First-principles data

formula & symmetry & case & method & total magnetic moment per atom [μB/atom] \\
\hline
Fe₂CoNi & I4/mmm & (100)-oriented surface, 3.6 Å thick film & DFT (PBE) & 2.10 \\
full-Heusler TiCo₂Sn & - & (110)-oriented surface, 8.5 Å thick film & DFT (PBE) & 0.16 \\
Fe₄Co & R3̄m & (0001)-oriented surface, 8.2 Å thick film & DFT (PBE) & 2.47 \\
cubic Sr2NiWO6 & Fm-3m & - & r2SCAN meta-GGA & 0.20 \\